Computed values

Compound; Space group; System; Theory; Remark; Result
C5H10N2NiO8; P-1; at 2 GPa; r²SCAN+rVV10; -; "longest distance from Ni to its first shell of neighbours 2.097 Å; change in volume -6.752 %"
CoNi4Si10; C2/m, No. 12; -2% uniaxial strain parallel to [001]; DFT (r2SCAN); -; "longest distance from Ni to its first shell of neighbours 2.339 Å; mean transverse strain 0.427 %"
NiPS3; C2/m, No. 12; +1% uniaxial strain parallel to [100]; r²SCAN+rVV10; -; "longest distance from Ni to its first shell of neighbours 2.457 Å; mean transverse strain -0.174 %"
NiVO4; P2/c, No. 13; -2.25% uniaxial strain parallel to [010]; DFT (r2SCAN); -; "longest distance from Ni to its first shell of neighbours 1.970 Å; mean transverse strain 0.752 %"
Co2PtNi; Pmma; at 8 GPa; DFT-PBEsol; -; "longest distance from Ni to its first shell of neighbours 2.660 Å; change in volume -3.006 %"
Ni2Cu3; Immm, No. 71; (100) in-plane biaxial strain of -1%; DFT-PBEsol; -; "longest distance from Ni to its first shell of neighbours 2.499 Å; strain normal to the (100) plane 0.835 %"
Ni2Se; Cmcm, No. 63; +1% uniaxial strain parallel to [001]; r²SCAN+rVV10; -; "longest distance from Ni to its first shell of neighbours 2.524 Å; mean transverse strain -0.309 %"
alpha-NiMoO4; C2/m, No. 12; (100) in-plane biaxial strain of +2.4%; hybrid DFT (HSE06); -; "longest distance from Ni to its first shell of neighbours 2.123 Å; strain normal to the (100) plane -2.447 %"
Sc2Ni2Zn; Immm, No. 71; -; DFT (r2SCAN); -; longest distance from Ni to its first shell of neighbours 2.805 Å
VNi2Si; P21/m; at 20 GPa; DFT (r2SCAN); -; "longest distance from Ni to its first shell of neighbours 2.649 Å; change in volume -7.522 %"
Sr2Ni6Sn; C2/m; -1% uniaxial strain along [100]; DFT (r2SCAN); -; "longest distance from Ni to its first shell of neighbours 2.972 Å; mean transverse strain 0.307 %"
Co5Pd2Ni5; C2/m; -1% biaxial strain in the (010) plane; DFT (r2SCAN); -; "longest distance from Ni to its first shell of neighbours 2.635 Å; strain normal to the (010) plane 1.161 %"
Ru2IrCo3Ni2; Pmmm, No. 47; -; DFT-PBEsol; -; longest distance from Ni to its first shell of neighbours 2.584 Å
Ni7AgIn4; Imm2; at 10 GPa; DFT (r2SCAN); -; "longest distance from Ni to its first shell of neighbours 2.942 Å; change in volume -5.826 %"
Pt7Ni5; Pmm2; +1% biaxial strain in the (010) plane; DFT-PBEsol; -; "longest distance from Ni to its first shell of neighbours 2.740 Å; strain normal to the (010) plane -0.881 %"
AlNi; C2/m, No. 12; (001) in-plane biaxial strain of +3%; DFT (r2SCAN); -; "longest distance from Ni to its first shell of neighbours 2.859 Å; strain normal to the (001) plane -1.746 %"
HfNi3Si4; Pm, No. 6; (010) in-plane biaxial strain of -4.5%; DFT (r2SCAN); -; "longest distance from Ni to its first shell of neighbours 2.474 Å; strain normal to the (010) plane 5.458 %"
Pt2Ni3Al5; C2/m, No. 12; (001) in-plane biaxial strain of -1.5%; DFT (r2SCAN); doubtful; longest distance from Ni to its first shell of neighbours 2.964 Å
Co2Pt2Ni3; C2/m; +0.8% uniaxial strain along [010]; DFT-PBEsol; -; "longest distance from Ni to its first shell of neighbours 2.604 Å; mean transverse strain -0.295 %"
Mo5Ru3Ni2; Cm, No. 8; under 5 GPa pressure; DFT (r2SCAN); -; "longest distance from Ni to its first shell of neighbours 2.921 Å; change in volume -1.760 %"
Co2Ni3Al3; Amm2, No. 38; under 5 GPa pressure; DFT-PBEsol; -; "longest distance from Ni to its first shell of neighbours 2.921 Å; change in volume -2.458 %"
CuNiO2; Pmmm, No. 47; -; DFT (r2SCAN); -; longest distance from Ni to its first shell of neighbours 1.884 Å
NiWSe4; P2/c, No. 13; -0.75% uniaxial strain parallel to [100]; DFT (r2SCAN); -; "longest distance from Ni to its first shell of neighbours 2.452 Å; mean transverse strain 0.290 %"
Ru5NiSi6; C2/m, No. 12; +2% uniaxial strain parallel to [010]; DFT (r2SCAN); -; "longest distance from Ni to its first shell of neighbours 2.509 Å; mean transverse strain -0.693 %"
PdPtNi4B2; Amm2, No. 38; (001) in-plane biaxial strain of +1.6%; DFT (r2SCAN); -; "longest distance from Ni to its first shell of neighbours 2.061 Å; strain normal to the (001) plane -1.783 %"
Ca2NiN2; C2/m, No. 12; -0.5% uniaxial strain parallel to [010]; DFT (r2SCAN); -; longest distance from Ni to its first shell of neighbours 1.896 Å
CoNiZnO4; Imma; at 5 GPa; DFT-PBEsol; -; "longest distance from Ni to its first shell of neighbours 2.004 Å; change in volume -2.244 %"
ordered NiSe1.5S0.5; C2/m, No. 12; (010) in-plane biaxial strain of -0.75%; r²SCAN+D3(BJ); -; "longest distance from Ni to its first shell of neighbours 2.384 Å; strain normal to the (010) plane 0.377 %"
Fe3Ir2PdNi6; Pmm2, No. 25; -; DFT-PBEsol; -; longest distance from Ni to its first shell of neighbours 2.629 Å
PdNi7Si8; Cm, No. 8; (010) in-plane biaxial strain of -1%; DFT (r2SCAN); -; "longest distance from Ni to its first shell of neighbours 2.715 Å; strain normal to the (010) plane 1.288 %"
Mo2WCo5Ni4; Pmm2, No. 25; under 4 GPa pressure; DFT (r2SCAN); -; "longest distance from Ni to its first shell of neighbours 2.571 Å; change in volume -1.408 %"
Ti2Pd3NiGe3; Amm2, No. 38; (001) in-plane biaxial strain of -1.5%; DFT (r2SCAN); -; "longest distance from Ni to its first shell of neighbours 2.506 Å; strain normal to the (001) plane 1.509 %"